## freestanding (001)-oriented HfO₂ thin film 2 cation layers thick, cut from the ferroelectric orthorhombic Pca2_1 phase, polar along c, each face carrying 2 H₂O per 26 Å² cell, with 1 H⁺ fewer on the positive face and 1 more on the negative face
PBEsol on r2SCAN+rVV10 geometries results
remark: not checked against measurements; rough, as the bare film leaves this phase
energy change from the bare film (per cell, taking up H2O, negative if favorable): -5.375 eV

## freestanding (011)-oriented Hf₀.₅Zr₀.₅O₂ thin film 8 cation layers thick, cut from the ferroelectric orthorhombic Pca2_1 phase, 1 × (H⁺ attached to the negative side, Cl⁻ to the positive side) per 37 Å² cell, Hf and Zr occupying alternate planes, polar along c
r2SCAN on r2SCAN+rVV10 geometries results
remark: not checked against measurements; rough, as the bare film leaves this phase
energy change from the bare film (per pair of charges put on the faces, taking up HCl, negative if favorable): -1.439 eV

## freestanding (011)-oriented ZrO₂ thin film 4 cation layers thick, cut from the ferroelectric orthorhombic Pca2_1 phase, polar along c, each face carrying 3 H₂O per 38 Å² cell, with 1 H⁺ fewer on the positive face and 1 more on the negative face
one-shot HSE06 on r2SCAN+rVV10 orbitals and geometries results
remark: not checked against measurements; rough, as the bare film leaves this phase
energy change from the bare film (per cell, taking up H2O, negative if favorable): -5.424 eV